formula; space group; method; spin polarisation of the current, negative for the minority spin [%]; root-mean-square Fermi velocity [10⁵ m/s]; lowest plasma frequency of any direction [eV]; resistivity times mean free path [10⁻¹⁶ Ω m²]; resistivity times mean free path, along the best axis [10⁻¹⁶ Ω m²]; resistivity times mean free path, along the worst axis [10⁻¹⁶ Ω m²]
orthorhombic AuTe2I; Pmma, #51; r2SCAN+rVV10; 0.00; 3.74; 0.58; 228.7; 137.7; 519.9